Simulation summary

WTaGeSi<sub>3</sub> (Amm2)
functional: PET-MAD-S 1.6 (machine-learned potential)
arithmetic mean of the Voigt and Reuss shear moduli: 144.6 GPa
Hill-averaged Young's modulus: 336.7 GPa
Poisson's ratio (Voigt–Reuss–Hill average): 0.164
polycrystalline longitudinal elastic wave velocity v<sub>l</sub>: 5.958 km/s
v<sub>t</sub> (polycrystal): 3.777 km/s
Debye temperature derived from elastic moduli: 510.2 K

RbTlIn2Cl4 (P2/m)
functional: PET-OMAD-S (machine-learned potential)
arithmetic mean of the Voigt and Reuss shear moduli: 5.95 GPa
Hill-averaged Young's modulus: 16.35 GPa
Poisson's ratio (Voigt–Reuss–Hill average): 0.375
polycrystalline longitudinal elastic wave velocity v<sub>l</sub>: 2.638 km/s
v<sub>t</sub> (polycrystal): 1.179 km/s
Debye temperature derived from elastic moduli: 124.6 K